Crystal & Space group & Method & Resistivity at 300 K of a square wire 8 nm wide in r2SCAN [μΩ cm] \\
\hline
YAuSn & P63mc & DFT (r2SCAN) & 153.9 \\
Li2LaSn & Fm-3m & DFT (r2SCAN) & 46.5 \\
LaNiPdAl₅ & Imm2 & DFT (r2SCAN) & 29.7 \\
Hf₃Zr₃NiTe₂ & P-62m & DFT (r2SCAN) & 17.7 \\
LiMgPdIn & F-43m & DFT (r2SCAN) & 16.8 \\
Y₂RhH₂ & I4/mmm & DFT (r2SCAN) & 18.2 \\
PtTl2 & Fm-3m & DFT (r2SCAN) & 25.0 \\
AcB₆ & Pm-3m & DFT (r2SCAN) & 27.9 \\
Li₂InSn₄ & P4/mbm & DFT (r2SCAN) & 21.5 \\
NiCuAl₂Si₂ & R3m & DFT (r2SCAN) & 22.5 \\
Li2Ag3 & R-3m & DFT (r2SCAN) & 10.8 \\
ZrAsTe & P4/nmm & DFT (r2SCAN) & 30.6 \\
BaPtGe3 & I4mm & DFT (r2SCAN) & 37.9 \\
Li₄MgInSn₄ & P4/mmm & DFT (r2SCAN) & 13.7 \\
ScNbB4 & Immm & DFT (r2SCAN) & 31.3 \\
SrPdSb & P-6m2 & DFT (r2SCAN) & 25.8 \\
HoScB₄ & Pmmm & DFT (r2SCAN) & 24.1 \\
Y₂PI₂ & P-3m1 & DFT (r2SCAN) & 41.6 \\
NaLi3O & R3m & DFT (r2SCAN) & 18.2 \\
CaRu₂P₂ & I4/mmm & DFT (r2SCAN) & 33.3 \\
CaNiSi₃ & I4mm & DFT (r2SCAN) & 28.9 \\
ordered Rb₀.₅K₀.₅Cu₂Si & R-3m & DFT (r2SCAN) & 20.7 \\
Ni₃Zn₅ & Cmmm & DFT (r2SCAN) & 16.3 \\
calcium subnitride & R-3m & DFT (r2SCAN) & 26.2 \\